Calculated properties

bare Ru(0001), band of the C-H stretch of CH2 bonded to C and three Ru (the higher in wavenumber of 2 such; one mode per cell) at the reacting site before the step Et* + H* → C2H6 (earlier: C2H6 dissociates at a bond to H), 1.0 nm² cell / rev-vdW-DF2 / average interatomic distance in the bonds that stretch 1.162 Å
gaseous chlorodiethylaluminium (AlEt2Cl), C atom (bonded to 3 H and C; one of 2 alike), isolated-molecule calculation / HSE06 ΔSCF on r2SCAN+rVV10 geometries (remark: its lab check passed, but lacked some of these elements) / C 1s XPS binding energy on the vacuum scale with single-line experimental calibration 290.54 eV / C 1s chemical shift referenced to the carbon atom bonded to 4 H in the free CH<sub>4</sub> molecule -0.30 eV
Mo(NH<sub>2</sub>)Br<sub>3</sub>* dissociation to Mo(NH)Br<sub>3</sub>* and H* on the Mo/N termination of β-Mo<sub>2</sub>N(001) / harmonic transition-state theory on optB88-vdW//rev-vdW-DF2 (remark: the same calculation in rev-vdW-DF2 missed its lab check on barriers) / log10 of the forward rate constant in s⁻¹ at 200 °C 1.4 / log10 of the forward rate constant in s⁻¹ at 300 °C 3.5 / log10 of the forward rate constant in s⁻¹ at 400 °C 5.0
amorphous In-Zn oxide (In:Zn = 1:1), O atom (bonded to 1 In and 3 Zn; 3.48 Å from the defect) at interstitial H (charge -1; as a hydroxyl; nearest metals Zn at 2.5 Å, Zn at 2.6 Å, Zn at 2.7 Å, In at 2.8 Å and Zn at 3.0 Å) / r2SCAN (remark: such values missed their lab check; a learned potential made the glass; it may ionize in a larger cell; metals trap two of the electrons, and in HSE06 such forms are almost never as stable as charge +1; includes a lasting rearrangement of the glass) / ¹⁷O C_Q -2.07 MHz / η (EFG) 0.44
vacancy-compensated Y-doped Pca2₁ HfO<sub>2</sub>, Y on 6.25% of cation sites and vacancies on 1.56% of O sites, (001) epitaxial film, -2% biaxial strain, alloy modeled by one Hf<sub>30</sub>Y<sub>2</sub>O<sub>63</sub> SQS / PBEsol (remark: not checked against measurements) / mean static relative permittivity at constant strain 20.9 / out-of-plane static dielectric constant at fixed strain 22.4 / ε<sub>∞</sub> (mean) 5.08 / ε<sub>aa</sub>(0) at fixed strain, a being the long axis 18.5 / static dielectric tensor component ε<sub>22</sub> at constant strain 22.0 / ε<sub>33</sub>^S (static, polar axis c) 22.4
periodic bulk crystal of CoCl<sub>2</sub> in R-3m, etch reaction CoCl2(s) + DME(g) → CoCl2(DME)(g) (DME = 1,2-dimethoxyethane) / r2SCAN+rVV10 / overall reaction energy per atom removed 0.78 eV
polar o-phase HfO<sub>2</sub> with Zr replacing 25% of the cations plane by plane, in adjacent cation planes normal to its b axis, at zero stress, Hf<sub>24</sub>Zr<sub>8</sub>O<sub>64</sub> supercell without domain walls, tensor axes: 1 long axis, 3 along P (P = 0 in fluorite) / r2SCAN+rVV10 (remark: not checked against measurements) / C44 96 GPa / C55 98 GPa / C66 139 GPa
loss of one H atom from adsorbed CH<sub>2</sub>C to the Al/Co-terminated CoAl(110) surface, leaving CHC* and H* / harmonic transition-state theory on RPBE//rev-vdW-DF2 / log10 of the forward rate constant in s⁻¹ at 200 °C 4.5 / log10 of the forward rate constant in s⁻¹ at 300 °C 6.1 / log10 of the forward rate constant in s⁻¹ at 400 °C 7.2 / base-10 logarithm of the per-site reverse rate constant in s⁻¹ at 300 °C and unit coverages 6.4
Hf on the Zr sublattice at the 180° domain boundary on (010) in polar orthorhombic ZrO<sub>2</sub> (Pca2_1, No. 29), locally Pbca boundary, tetragonal motif reversed, polar layers not offset, defect with charge 0 at (0, 0, 0) in the paraelectric parent cell, 54 Å² of boundary per defect, boundary motion via O ions crossing the metal-atom plane / r2SCAN+rVV10 (remark: not checked against measurements) / activation energy of the single wall step that crosses the defect, taken in the easier direction 0.702 eV / activation energy for the domain wall to step through the defect (harder direction) 0.709 eV / overall DW propagation barrier across the defect site (easier direction) 0.705 eV / overall DW propagation barrier across the defect site (harder direction) 0.709 eV / E<sub>b</sub> of the pristine domain wall (same wall area) 0.656 eV
bare (001)-oriented monoclinic HfO<sub>2</sub> surface, ordered monolayer of the carboxylic acid C7H6O2 (R-COOH → RCOO* + H*, R = phenyl, H* on a surface anion) / r2SCAN+rVV10 on rev-vdW-DF2 geometries (remark: not checked against measurements; a small difference, which magnifies errors; at one density or more, includes a rearrangement of the surface) / grafting energy per additional molecule between grafting densities of 2.53 and 3.79 nm⁻² (negative = favourable) -2.5 eV
Pt(MeCp)Me3 adsorbed on bare InP(110), coverage 0.68 per nm², intact / HSE06-D3//r2SCAN+rVV10 (remark: the same calculation in r2SCAN+rVV10 missed its lab check; partly dissociated, with a bond stretched by over 18%) / adsorption energy, negative when adsorption is favourable -1.53 eV
solid Cu(C7H11N2)2 (C7H11N2 has SMILES CC([NH-])=CC1=NCCC1), molecular solid crystallizing in P-1, primitive cell containing 2 formula units / rev-vdW-DF2 (remark: this method missed its lab check on differences between like compounds; this functional's sublimation energies depend on the pseudopotentials) / ΔE<sub>sub</sub> (static, no vibrations) 144.8 kJ mol⁻¹ / molar enthalpy of sublimation at T = 298 K 138.5 kJ mol⁻¹ / E<sub>coh</sub> (relative to isolated molecules at the in-crystal geometry) 153.1 kJ mol⁻¹ / molecular relaxation energy (gas-phase minimum minus isolated molecule at its crystal geometry) -8.3 kJ mol⁻¹
ZnS (wurtzite), Mg content 8.33% of cation sites, stress-free, Zn<sub>44</sub>Mg<sub>4</sub>S<sub>48</sub> SQS supercell, one configuration, monodomain / PBEsol (remark: not checked against measurements) / C11 121 GPa / C12 59 GPa / C13 46 GPa / C33 142 GPa / C44 27 GPa
CH<sub>3</sub>CCH* → CH<sub>3</sub>CC* + H* on the Si-terminated tetragonal MoSi<sub>2</sub>(112) surface / harmonic transition-state theory on rev-vdW-DF2 (remark: this method missed its lab check on barriers) / log10 of the forward rate constant in s⁻¹ at 200 °C 4.6 / log10 of the forward rate constant in s⁻¹ at 300 °C 6.1 / log10 of the forward rate constant in s⁻¹ at 400 °C 7.2 / log10 of the reaction probability per gas-surface collision at 300 °C 0.0
gaseous TaMe4, name: tetramethyltantalum / ωB97M-V//ωB97X-D3(BJ) (remark: not checked against measurements) / E(neutral) − E(anion) at the anion's equilibrium geometry 0.49 eV
the gas-phase reaction MoOCl4 + SiCl(OSiH3)3 → Mo(OSi(OSiH3)3)Cl5, second reactant: a molecular model of a chloride; surface modeled: silica / transition-state theory with Eckart tunneling on ωB97M-V//ωB97X-D3(BJ) (remark: not checked against measurements) / log10 of the reaction efficiency k/k<sub>coll</sub> at 100 °C in the high-pressure limit -25.4 / log10 of the reaction efficiency k/k<sub>coll</sub> at 200 °C in the high-pressure limit -21.7 / log10 of the reaction efficiency k/k<sub>coll</sub> at 300 °C in the high-pressure limit -19.2 / log10 of the reaction efficiency k/k<sub>coll</sub> at 400 °C in the high-pressure limit -17.5
bare β-Si3N4(0001), surface N atom (bonded to 2 Si, and to C of the adsorbate; 0.4 Å below the adsorbate-free surface's top heavy atom) beside intact adsorbed CO, coverage 0.67 per nm² / r2SCAN ΔSCF on r2SCAN+rVV10 geometries (remark: its lab check passed, but had no case like this; the surface is metastable, as it has a lower form) / N 1s CLS in the initial-state approximation, relative to the substrate peak 1.47 eV
amorphous Al<sub>2</sub>O<sub>3</sub> with 7.2 OH/nm², WCl5 adsorbed on a full inhibitor layer of bis(dimethylamino)dimethylsilane (bound by SiMe2(NMe2)2 + H* → SiC4H12N* + C2H7N; 1.8 per nm²), less one molecule per cell,, supercell area of 1.11 nm² / HSE06-D3(BJ)//r2SCAN+rVV10 (remark: not checked against measurements; includes a rearrangement of the surface; one patch of a glass that a learned potential made; the slab has a lower form) / molecular adsorption energy (negative if bound) -2.11 eV
gaseous WOCl4(thf), thf: tetrahydrofuran / PBE0-D3(BJ) / shortest W–O bond distance between the central atom and a ligand 1.666 Å / maximum centre–ligand W–O bond distance 2.365 Å / distance from the central W to the ligand Cl atom 2.306 Å / IAO charge on the central W 1.55 e / QTAIM atomic charge q(W) at the central atom 2.74 e
gas-phase dissociative ionization e⁻ + WPhCl5 → WCl5⁺ + Ph + 2 e⁻ / r2SCAN-D4//ωB97X-D3(BJ) (remark: not checked against measurements) / thermochemical onset at 0 K 9.85 eV
gas-phase reaction PH2(OtBu) → PH + tBuOH / PBE0-D3(BJ) / modulus of the imaginary harmonic frequency of the transition structure 1497 cm⁻¹ / breaking P-H bond length in the transition state 1.615 Å / breaking P-O bond length in the transition state 1.901 Å / O···H separation in the TS structure for the nascent bond 1.187 Å
gas-phase EI fragmentation pathway Bi(OH)<sub>2</sub> + e⁻ → [Bi(OH)]⁺ + OH + 2e⁻ / PBE0-D3(BJ)//ωB97X-D3(BJ) (remark: not checked against measurements) / thermochemical onset at 0 K 10.50 eV
quartz-type germanium dioxide, complex formed by a missing O atom and H in an interstitial position, lowest formation energy configuration for each q / HSE06 (remark: not checked against measurements) / E<sub>f</sub>(strained) − E<sub>f</sub>(unstrained) for q = +1 at E<sub>F</sub> = E<sub>VBM</sub>, hydrostatic ΔV/V<sub>0</sub> = -1.5% -41 meV / E<sub>f</sub>(strained) − E<sub>f</sub>(unstrained) for q = +1 at E<sub>F</sub> = E<sub>VBM</sub>, hydrostatic ΔV/V<sub>0</sub> = +1.5% 41 meV / ΔE<sub>form</sub> (-2% biaxial strain, (001) plane, q = +1, E<sub>F</sub> at VBM) -75 meV / ΔE<sub>form</sub> (+2% biaxial strain, (001) plane, q = +1, E<sub>F</sub> at VBM) 92 meV / change in defect formation energy at -1% strain under uniaxial stress along [100] for charge state +1, most favorable orientation, Fermi level at the VBM -32 meV / change in defect formation energy at +1% strain under uniaxial stress along [100] for charge state +1, most favorable orientation, Fermi level at the VBM 0 meV
isolated system of one neutral chlorine atom and one neutral manganese atom, most stable electronic state found within the spin-unrestricted approach / scalar-relativistic LDA (remark: unlike r2SCAN's) / net unpaired electron count at an internuclear distance of 1 Å 2 / net unpaired electron count at an internuclear distance of 1.8 Å 4